Simulation summary

formula  case  functional  remark  coverage-induced change in adsorption energy from the clean surface (positive if weaker) [eV]
C2H5 adsorbed on a (0001) ruthenium surface already carrying 1.9 ethylcyclopentadienyl ligands per square nanometer  surface cell area 1.59 nm²  RPBE//rev-vdW-DF2  the same calculation in rev-vdW-DF2 missed its lab check on clean surfaces; the clean surface's cell may differ in width  0.60